{"compound": "zincblende GaAs", "space_group": "F-43m", "system": "C(i), charge 0, spin 1, about Cs symmetry, nucleus: As with 4 Ga at 2.42 to 2.46 Å, 4.92 Å from the atom with the most spin, mean of 2 alike", "method": "DD-PBE0 on HSE06 geometries", "remark": "the isotropic part lacks core polarization", "isotropic ⁷⁵As hyperfine coupling a [MHz]": 32.2, "axial ⁷⁵As hyperfine coupling b (A∥ = a + 2b) [MHz]": 5.53}
{"compound": "Sc-substituted GaN in the rocksalt structure (Sc cation-site fraction 33.3%)", "system": "zero stress, one Ga32Sc16N48 special quasirandom structure (SQS)", "method": "LDA", "remark": "the same calculation in r2SCAN+rVV10 missed its lab check", "energy relative to the wurtzite phase [meV per formula unit]": 321.0}
{"compound": "zincblende ZnSe", "space_group": "F-43m", "system": "N(Se)-H(i), charge 0, C3v symmetry, local vibrational mode: the 3rd highest of 4, 2-fold degenerate", "method": "HSE06 at r²SCAN's lattice", "harmonic wavenumber (64-site cell, one k-point) [cm-1]": 522}
{"compound": "the aqueous cleavage of the In-As bond of In(OH)2(H2O)-AsH2 (a cluster model of InAs) by HF", "system": "3 further explicit waters, etchant at 1 mol/L, a path on which the metal first binds the new group", "method": "LC-ωPBE-D3(BJ)/SMD//B3LYP-D4", "remark": "this method missed its lab check; includes the metal's uptake of water; the metal may hold too few waters", "Gibbs energy of the reactant complex relative to the separated reactants (25 °C) [kJ/mol]": -18.2, "Gibbs energy of the first intermediate relative to the separated reactants (with the bond whole and a new group other than water on the metal, 25 °C) [kJ/mol]": 0.3, "Gibbs energy of the second transition state relative to the separated reactants (3 H transfers, 25 °C) [kJ/mol]": 49.9, "Gibbs energy of the second intermediate relative to the separated reactants (with the bond whole and a new group other than water on the metal, 25 °C) [kJ/mol]": 3.1, "Gibbs energy of the third transition state relative to the separated reactants (In-As breaks, 25 °C) [kJ/mol]": 24.8, "Gibbs energy of the product complex relative to the separated reactants (25 °C) [kJ/mol]": 9.7}
{"compound": "a-Si3N4 with 4.3 NH2/nm² and 4.3 NH/nm²", "system": "reaction N-H* + AlMe3 → N-AlMe2* + CH4 (AlMe3 = trimethylaluminium), 1.16 nm² of surface per supercell", "method": "rev-vdW-DF2//r²SCAN+rVV10", "remark": "r2SCAN+rVV10 missed its lab check on barriers; its edge-sharing tetrahedra may be unusually reactive; one patch of a glass that a learned potential made; the slab has a lower form", "activation barrier (from the adsorbed state) [eV]": 0.96, "transition-state energy (relative to the separated reactants) [eV]": -0.51}
{"compound": "a-InGaZnO4 at a low density of 5.53 g/cm³", "system": "O atom (bonded to 1 In and 2 Ga at 1.85 to 2.18 Å), quenched, defect-free, sample ID 4", "method": "r²SCAN", "remark": "such values missed their lab check; a learned potential made the glass", "quadrupole coupling C_Q of ¹⁷O [MHz]": 5.15, "field-gradient asymmetry η": 0.73}
{"compound": "methylated a-SiO2 slab modeling SiOCH, bearing 2.8 Si-CH3 groups and 1.4 OH groups per nm²", "system": "reaction WF6 → WF5* + F* (opening one of the surface's Si-O bonds), 1.45 nm² of surface per supercell", "method": "optB88-vdW//r²SCAN+rVV10", "remark": "not checked against measurements; one patch of a glass that a learned potential made; the slab may have a lower form", "reaction energy (from the separated reactants to the adsorbed products) [eV]": 0.07}
{"compound": "oxidation of the Si-Si bond in the silicon cluster model SiH2(SiH3)-SiH3 by aqueous H2O2/HCl", "system": "+3 explicit H2O, [preassociated etchant] = 1 M, one-step oxidation", "method": "DLPNO-CCSD(T)/CBS//B3LYP-D4 plus ωB97M-V/SMD solvation", "remark": "this method missed its lab check", "Gibbs energy barrier at 25 °C (largest rise from the reactants or any minimum reached first) [kJ/mol]": 136.1, "log10 of the Eyring rate per bond in s⁻¹ (25 °C, 1 mol/L of preassociated etchant)": -11.0}